According to r2SCAN+SOC + Boltzmann transport with a constant mean free path, Hf2PdH2 (space group I4/mmm) (r2SCAN-optimized geometry) (remark: the same calculation in r2SCAN missed its lab check; a component's sign depends on the scattering that is assumed) has an ordinary low-field Hall coefficient R_H for B ∥ a at 295 K (negative for electrons) of -1.42 ×10⁻¹⁰ m³/C, a low-field ordinary Hall coeff. (295 K, B ∥ c, n-type negative) of -0.408 ×10⁻¹⁰ m³/C and a direction-averaged ordinary low-field Hall coefficient R_H at 295 K (negative for electrons) of -1.08 ×10⁻¹⁰ m³/C.